First-principles data

MgZn5S6 [P3m1] by PBEsol -> ρ 3.819 g/cc, average distance from each atom to its closest neighbor 2.325 Å, lattice parameter a 3.813 Å, unit-cell edge length c 18.77 Å, Mg-site bond length averaged over the 4 nearest neighbours 2.402 Å
cubic perovskite caesium cadmium fluoride [Pm-3m], -0.8% (001) biaxial strain by PW91 -> calculated minimum direct band gap 4.638 eV
K2LiFeH6 [P4/mmm] by AM05 -> volume 11.4 Å³/atom
AuMn [Pm-3m] by PBEsol (remark: not the ground state) -> density of states at the Fermi level 0.618 states/eV per atom, average band velocity magnitude at EF 6.107 10⁵ m/s, spin polarisation near the Fermi level -49.92 %, modulus of rigidity (Hill average) 36.91 GPa, Young's modulus E in the Hill approximation 101.7 GPa, C11 150.1 GPa
Ga2Al2AsSb3 [R3m] by PBEsol -> lattice parameter a 4.271 Å, unit-cell edge length c 41.78 Å, ρ 4.784 g/cc, average distance from each atom to its closest neighbor 2.583 Å, minimum distance from As to its nearest neighbors 2.462 Å, longest center-to-vertex distance in the As coordination polyhedron 2.566 Å
InPb4Te5 [I4/mmm], under uniaxial strain of -3% in the [100] direction, other dimensions fixed by r²SCAN -> strain energy 7.484 meV atom⁻¹, uniaxial stress (tension positive) -2.441 GPa
MnSn2 (manganese distannide) [I4/mcm], under uniaxial strain of +0.5% in the [100] direction by PBE -> near-Fermi-level density of states (DOS, window half-width ≈ 0.2 eV) 0.552 states/eV per atom, spin polarisation near the Fermi level -24.13 %, maximum atom-resolved spin moment 2.364 μ_B, strain energy 0.155 meV atom⁻¹, uniaxial stress (tension positive) 0.715 GPa [expt.: unstrained MnSn2 (CuAl2 (C16) type, I4/mcm): ordered moment 2.36 μB (for Mn, 77 K, neutron diffraction)]
CsReSe4 [I4_1/amd] by PBE -> volume 40.9 Å³/atom